Simulation summary

DFT-r2SCAN predicts that the cubic Ce₂Y₂O₇ (110) surface (#227) has a surface formation energy of 0.9 J/m^2.

DFT-r2SCAN predicts that the rhombohedral ordered PbTe₀.₅S₀.₅ (10-14) surface (#166) has a surface formation energy of 0.2 J/m^2.

DFT-r2SCAN predicts that the rhombohedral TaBe₃ (0001) surface (#166) has a surface formation energy of 2.9 J/m^2.

r2SCAN+rVV10 predicts that the monoclinic Ba₄InI₃ (121) surface (#13) (remark: perhaps lowered by a distortion) has a surface formation energy of 0.3 J/m^2.

DFT-r2SCAN gives the triclinic Bi₈In₄CrNb₃O₂₈ (01-1) surface (#1) a surface formation energy of 0.7 J/m^2.

r2SCAN+U+rVV10 gives the monoclinic ZrMoO₄ (010) surface (#13) a surface formation energy of 1.6 J/m^2.

DFT-r2SCAN predicts that the tetragonal MgHgCd₂Se₄ (102) surface (#121) has a surface formation energy of 0.4 J/m^2.

DFT-r2SCAN predicts that the orthorhombic Sc₅Te₂ (110) surface (#63) has a surface formation energy of 0.9 J/m^2.

DFT-r2SCAN predicts that the monoclinic Pd₈Au₃ (010) surface (#12) has a surface formation energy of 1.6 J/m^2.

DFT-r2SCAN gives the triclinic La₈RuV₇O₃₂ (011) surface (#1) a surface formation energy of 0.6 J/m^2.

DFT-r2SCAN predicts that the trigonal Sr₂₄Hf₅SnO₃₆ (11-20) surface (#147) has a surface formation energy of 0.9 J/m^2.

DFT-r2SCAN gives the orthorhombic Mn₂Ni (010) surface (#62) a surface formation energy of 1.9 J/m^2.